[HSE] Cs2Li4Ac2BiSb3 [Cm]: mean distance between the cesium site and the 12 closest atoms = 4.024 Å